Calculated properties

At the rev-vdW-DF2 level, SiIN(CH3)2* dissociation into N(CH3)2* + SiI* on the silicon-terminated (210) surface of HfSi (b < c < a setting) (remark: not checked against measurements) shows a reaction energy relative to isolated adsorbed species, without coadsorbate interactions of 0.50 eV.
According to DFT-r2SCAN, trigonal Al3Ni2 in P-3m1, #164 (D513 structure, in tension along [10-10], other stresses relaxed) has a true stress at 1% elongation of 2.30 GPa, a true stress at 2.5% elongation of 5.51 GPa, a true stress at 5% elongation of 10.0 GPa, a true stress at 7.5% elongation of 13.7 GPa, a true stress at 10% elongation of 16.5 GPa and a true stress at 12.5% elongation of 18.5 GPa.
At the RPBE//r²SCAN+rVV10 level, the reaction Sn* + 4 F* + 3 SiBr4(g) → Sn vacancy + SnFBr3(g) + 3 SiFBr3(g) at a top Sn atom (originally bonded to 6 F) on SnF4 (001) surface (1.65 nm² cell) (remark: r2SCAN+rVV10 missed its lab check on which materials etch) shows an overall reaction energy per atom removed of -1.51 eV.
According to ωB97M-V/SMD//B3LYP-D4, the aqueous-phase attack of the OH⁻ ion that cleaves the Si–N bond of Si(NH2)2(OH)-NHSiH3 (a cluster representing silicon nitride) (4 further explicit waters, etchant at 1 mol/L, associative path) (remark: this method missed its lab check) has a product complex (PC) electronic energy relative to infinitely separated reactants of -99.9 kJ/mol.
At the PBEsol on HSE06 geometries level, P on In's site (charge +2; 0.4 Å into the InP from the interface; nearest its centre are P at 0.0 Å, O at 1.5 Å and O at 1.5 Å) in a stack of Al2O3 on In-terminated InP(001) (remark: atoms' shifts narrowly missed their lab check; one small model of the interface; includes a wider rearrangement of the stack; atoms move off their sites) shows a defect-induced O 1s XPS binding energy shift in the initial-state approximation for the one atom of the lower-valued of 2 types located 1.5 Å from the center of the defect of 1.04 eV, a change in O 1s binding energy on introducing the defect (initial-state model, single atom, higher in value of 2 kinds of site 1.5 Å from the defect centre) of 1.74 eV, an initial-state O 1s binding energy shift due to the defect, for a single atom 1.6 Å from the defect centre of 2.15 eV, an initial-state P 2p binding energy shift due to the defect, for a single atom 2.2 Å from the defect centre of 0.91 eV, an initial-state Al 2p binding energy shift due to the defect, for a single atom 2.9 Å from the defect centre of 1.18 eV and an initial-state In 3d binding energy shift due to the defect, for a single atom 3.0 Å from the defect centre of 1.18 eV.
According to PBEsol ΔSCF on r²SCAN+rVV10 geometries, a C atom (in C7H10Pt; bonded to H, 2 C and Pt) of reacted Pt(MeCp)Me3 (split into C7H10Pt (on Co) and 2 × CH3 (on Co)) on bare Co(0001) (coverage 1.19 per nm²) (remark: not checked against measurements; other products may be lower) has a core-level C 1s binding-energy shift (relative to C bonded to H, 2 C and Pt in gaseous Pt(MeCp)Me3, C-C 1.43 Å, C-Pt 2.33 Å, after adding the adsorbate-free surface's work function) of -0.71 eV.
At the DD-PBE0 on HSE06 geometries level, Si-site Ir in alpha-quartz silica (charge -2, spin 1/2, about C1 symmetry, nucleus: O with 1 Si at 1.58 Å and 1 Ir at 1.99 Å, 1.99 Å from the atom with the most spin) shows a ¹⁷O A_iso of 1.13 MHz, an axial component of the ¹⁷O hyperfine tensor, (A∥ − A_iso)/2 of -12.6 MHz, a ¹⁷O quadrupole coupling constant of 5.07 MHz and an integrated spin magnetization in the atom's Voronoi volume of 0.070 electrons.
At the G0W0@ωB97X-D3(BJ)//ωB97X-D3(BJ) level, gaseous GeF(NH2)3 (name: triaminofluorogermane) (remark: not checked against measurements) shows an IE of occupied level 7, numbered from the top with degenerate levels merged of 26.7 eV, an IE of occupied level 8, numbered from the top with degenerate levels merged of 27.5 eV and an IE of occupied level 9, numbered from the top with degenerate levels merged of 35.4 eV.
According to B3LYP-D4/C-PCM, the first transition state in the aqueous cleavage of the Ge-O bond of GeH2(GeH3)-OH (a cluster model of germanium) by OH⁻ (3 further explicit waters, etchant at 1 mol/L, associative path; at this point: Ge-O forms and H transfer) has a Ge–O_LG distance (LG: leaving group) of 1.921 Å, an imaginary-mode frequency νi (magnitude) of 802 1/cm, a length of the partially formed Ge-O bond of 2.423 Å and an attack angle relative to the bond to the leaving group of 174 °.
According to DFT-r2SCAN, an ordered alloy with selenium at a site fraction x = 1/16 on the germanium sublattice of germanium (Ge) in Fd-3m, #227 (neutral Ge15Se cell of symmetry F-43m, in shear on (111) along [11-2], other stresses relaxed) (remark: on a k-mesh that may miss the band edges) has a theoretical E_LUMO − E_HOMO (shear strain = 0%, zero if carrier-doped by the guest) of 0.00 eV, a theoretical E_LUMO − E_HOMO (shear strain = 1.4%, zero if carrier-doped by the guest) of 0.00 eV, a theoretical E_LUMO − E_HOMO (shear strain = 3.5%, zero if carrier-doped by the guest) of 0.00 eV, a theoretical E_LUMO − E_HOMO (shear strain = 7%, zero if carrier-doped by the guest) of 0.00 eV, a theoretical E_LUMO − E_HOMO (shear strain = 10.5%, zero if carrier-doped by the guest) of 0.00 eV and a theoretical E_LUMO − E_HOMO (shear strain = 14%, zero if carrier-doped by the guest) of 0.00 eV.
According to DFT-HSE06, Se_N at an interfacial N dangling bond with Al2Ga back-bonds in SiO2 on the polar faces of Al0.25Ga0.75N (1.0 Å into the Al0.25Ga0.75N from interface 2, the N face, (000-1), of Al0.25Ga0.75N against SiO2) (remark: one site in one model) has a total spin magnetic moment (q = +1) of 1 μ_B, a Se–Al bond length, the shortest bond of the Se atom, in charge state +1 of 2.368 Å, an atomic charge of Se in the intrinsic atomic orbital basis, charge state +1 of 0.11 e and a largest local magnetic moment by Hirshfeld analysis, on Se, charge state +1 of 0.41 μ_B.
At the DFT-r2SCAN level, an O atom (bonded to 2 Ga and 1 Zn; 3.16 Å from the defect) at interstitial H (charge -1; as a hydroxyl; nearest metals Zn at 2.4 Å, Zn at 2.5 Å, Ga at 2.6 Å, Ga at 2.8 Å and Zn at 3.0 Å) in amorphous gallium zinc oxide with an atomic Ga:Zn ratio of 1:1 (remark: not checked against measurements; a learned potential made the glass; metals trap two of the electrons; includes a lasting rearrangement of the glass; without the cell's charged background, about 0.2 eV higher per unit of positive charge; with the core hole its sign may differ) shows an initial-state contribution to the O 1s binding energy shift from the average over O atoms in the defect-free film of -0.26 eV and an O 1s binding energy shift without final-state effects, relative to the same atom in the absence of the defect of 0.01 eV.
At the DFT-PBEsol level, interstitial Cr in bixbyite In2O3 in Ia-3 (in the lowest form on its migration path) (remark: depends on the cell's size; a rival form or path lies close; the supercell may bias an open shell's anisotropy; not checked against measurements) shows a lowest eigenvalue of the elastic dipole tensor in charge state +3, with the Fermi level at the VBM (positive for lattice expansion) of 8.4 eV, a middle eigenvalue of the elastic dipole tensor, charge state +3, EF at the valence band maximum (positive for lattice expansion) of 8.4 eV and a largest principal elastic dipole component, q = +3, Fermi level referenced to and set at the VBM (positive sign for lattice dilation) of 14.4 eV.
At the r²SCAN molecular dynamics level, the recoil ejection of AlF from the surface of α-Al2O3(0001), initially bare, with O replaced by 2 F at 5.1 per nm² (kick along the outward normal to the group AlF as a whole, which has 2 Al-O and 2 Al-F bonds to the surface and whose Al lies 1.15 Å below the highest atom, 1.37 nm² cell at 0 K, one trajectory after a recoil of 7.644 eV, the departing fragment being the kicked atoms with any ligands that hung on them, less any that have broken away) (remark: may be off, as the trajectory didn't conserve energy well) shows a greatest force pulling the departing fragment back of 4.81 eV/Å and an elevation gain of the outgoing fragment where the pull-back force peaks of 0.82 Å.
According to r²SCAN on HSE06 geometries, a complex of Hf-site W and Hf-site La in m-hafnium oxide (charge -2, spin 3/2, about C1 symmetry) has a total spin population on the Hf atoms of 0.14 electrons, a total spin population on the La atoms of 0.01 electrons, a total spin population on the O atoms of 0.67 electrons and a total spin population on the W atoms of 2.18 electrons.
At the DD-PBE0 level, an O vacancy holding one H in amorphous In-Sn-Zn oxide (In:Sn:Zn = 4:1:1) (mean over sites, Fermi level at the conduction band minimum, against ½O2 and ½H2) (remark: a learned potential made the glass; not checked against measurements) shows a formation energy at charge +1 of 2.78 eV.
According to DLPNO-CCSD(T)/CBS//B3LYP-D4 plus ωB97M-V/SMD solvation, the aqueous cleavage of the Si-H bond of Si(OH)3-H by F⁻ with NH4⁺ (3 further explicit waters, etchant at 1 mol/L, its parts already together, associative path) (remark: this method missed its lab check; the change with temperature is unreliable) has a log10 of the Eyring rate constant per bond (s⁻¹) at 80 °C and 1 M preassociated etchant of -0.5.
According to PBEsol on r²SCAN geometries, the recoil ejection of SiO from the surface of initially bare β-Si3N4(10-10), then modified (2 N replaced by 3 O: 3.0 per nm²) (kick along the outward normal to the group SiO as a whole with ligands that it shared with its neighbours, which has 2 Si-N, 1 Si-O and 1 O-Si bonds to the surface and whose Si lies 0.88 Å below the highest atom, 1.32 nm² cell at 0 K) (remark: not checked against measurements) has a frozen-geometry removal energy E_rem of neutral SiO of 13.48 eV.
According to ωB97M-V//ωB97X-D3(BJ), the metathesis reaction SiCl3CH2CH3 + Zn(C2H5)2 → SiCl2(CH2CH3)2 + Zn(C2H5)Cl in the gas phase (remark: not checked against measurements) has a ΔH‡ (298 K, singlet path, vs. separated reactants) of 89.9 kJ/mol.
At the r²SCAN with semicore states level, a Zn atom (bonded to 5 O at 1.96 to 2.35 Å) in amorphous In-Ga-Zn-O (In:Ga:Zn = 4:1:1) (defect-free, quenched sample 5) (remark: such values missed their lab check; a learned potential made the glass) shows a zinc-67 quadrupolar coupling C_Q of 11.3 MHz.
At the r²SCAN+rVV10//rev-vdW-DF2 level, RuCl4 adsorbed on Ru/Si-terminated CsCl-type RuSi(110) precovered with 4.1 I per nm² (0.97 nm² cell) (remark: the same calculation in rev-vdW-DF2 missed its lab check on clean surfaces; the layer rearranges into a higher form than its reference, and a lower one may exist; an adsorbed state may be short-lived; may be bound too weakly, as this method favours another spin) shows an adsorption energy E_ads (negative = bound) of -2.97 eV and a shift in adsorption energy vs. the clean surface (positive if weaker) of 1.64 eV.
According to LC-ωPBE + transition-state theory with a kT/h prefactor, an O vacancy near the interface of amorphous HfO2 on amorphous SiO2 (model 2) (5.3 Å into the amorphous SiO2 from interface 1, total charge 0, reaction: Si-Si + a free H atom → Si• + H-Si, or a bridge of H) (remark: one path at one site in one model; not checked against measurements) has a base-10 logarithm of the reverse rate constant (s⁻¹) including zero-point energy at 125 °C of -7.8 and a base-10 logarithm of the reverse rate constant (s⁻¹) including zero-point energy at 400 °C of 0.9.
At the DFT-r2SCAN level, Be-doped polar orthorhombic HfO2 (Pca2₁) with Be on 3.12% of cation sites and charge-compensating vacancies on 1.56% of O sites ((001) film at +2% biaxial strain, one quasi-random Hf31BeO63 cell, uniform polarization reversal with oxygen crossing the cation planes, through Pbcm) (remark: not checked against measurements) shows a barrier height for polarization switching of 194.9 meV per formula unit, a total energy change on polarization reversal with the dopant configuration frozen of 21.1 meV per formula unit and a switched charge density along c divided by two (Ps) of 75.6 μC/cm2.
At the LAK on r²SCAN geometries level, an In atom (bonded to 6 O; 3.30 Å from the defect) at interstitial H (charge -1; as H on metal; nearest metals Ga at 1.6 Å, In at 1.9 Å, Zn at 2.7 Å, Zn at 3.0 Å and Ga at 3.2 Å) in amorphous In-Ga-Zn oxide (In:Ga:Zn = 2:1:3) (remark: such values missed their lab check, which had only other elements; a learned potential made the glass; usually not the lowest form at this charge) shows a ¹¹⁵In quadrupolar coupling constant C_Q of 225 MHz.
According to DFT-r2SCAN, a Zn atom (bonded to 3 O; to 4 O without the defect; 1.59 Å from the defect) (the lower in shift of 2 such) at an O vacancy (charge 0; the missing O was bonded to 1 In and 2 Zn; nearest metals Zn at 1.6 Å, Zn at 1.6 Å, In at 1.8 Å, In at 3.1 Å and In at 3.6 Å) in amorphous indium zinc oxide with an atomic In:Zn ratio of 5:1 (remark: not checked against measurements; a learned potential made the glass; with the core hole its sign may differ) has an initial-state contribution to the Zn 1s binding energy shift from the average over Zn atoms in the defect-free film of 0.73 eV and a Zn 1s binding energy shift without final-state effects, relative to the same atom in the absence of the defect of 1.17 eV.
At the HSE06 ΔSCF on r²SCAN+rVV10 geometries level, a C atom (bonded to 3 H and O) of intact adsorbed MeOH on Ta2O5 (amorphous, 4.7 surface OH per nm²) (coverage 0.79 per nm²) (remark: its lab check passed, but had no case like this; one small patch, and a learned potential made the glass; the surface is metastable, as it has a lower form) shows a C 1s BE (vs. E_vac of the adsorbate-free surface, one-point calibration to experiment) of 291.68 eV.
At the DD-PBE0 on HSE06 geometries level, a complex of Co at an interstitial site and a substitutional Sn atom in silicon (Si) (charge +1, spin 1, about C2v symmetry, nucleus: Si with 4 Si at 2.35 to 2.39 Å and 1 Co at 2.76 Å, 2.76 Å from the atom with the most spin, mean of 4 alike) (remark: the isotropic part lacks core polarization) shows a ²⁹Si isotropic hyperfine coupling constant of -8.05 MHz and an anisotropic part b of the silicon-29 hyperfine interaction (where A∥ = a + 2b) of -1.35 MHz.
According to B3LYP-D4/C-PCM with no outer waters, aqueous [WO2(C3H2O4)2]²⁻ (distorted octahedral, singlet, ligand bound by 4 carboxyl O; ligand, in any protonation state: malonate) has a minimum W–O_carboxyl bond distance of 2.003 Å, a longest bonded W–O(carboxy) distance of 2.159 Å and a r(W-oxo) of 1.741 Å.
At the level of a collision-limit estimate on CCSD(T)//PBE0-D3(BJ), the gas-phase reaction PtBr4 → PtBr3 + Br (remark: not checked against measurements; a ground state's spin is unsure; the program warned about an electronic state) shows a log10 of an upper bound on the high-pressure rate constant in s⁻¹ at 200 °C of 2.2, a log10 of an upper bound on the high-pressure rate constant in s⁻¹ at 300 °C of 4.8 and a log10 of an upper bound on the high-pressure rate constant in s⁻¹ at 400 °C of 6.5.
At the DFT-r2SCAN level, interstitial H near the Si(111)/Si3N4 interface (0.3 Å into the Si from interface 1, bonded to 1 N at charge +1, bonded to 1 Si at charge -1) (remark: one site in one model; one charge is only metastable; its depth differs with its charge; the same calculation in HSE06 missed its lab check) shows an Et − Ev (+1/0), Si of 1.23 eV and an Et − Ev (+1/-1), Si of 1.15 eV.
At the PBEsol on r²SCAN geometries level, Cd migration by the vacancy mechanism in NiAl in Pm-3m (on Al's site, paired with a vacancy of Al) (remark: not checked against measurements; in the lowest pair an atom of Ni has filled the Al vacancy and left its own site empty) shows a vacancy–solute binding energy, positive for attraction of 0.28 eV.
At the r²SCAN-D4 on a saddle from the learned potential OrbMol-v2 level, the gas-phase ligand exchange MoO2F2 + TiCl4 → MoO2ClF + TiCl3F (remark: not checked against measurements; DFT didn't confirm this saddle) shows a saddle-point electronic energy relative to the reactant asymptote on the singlet PES (step 1 of 2) of -15.6 kJ/mol.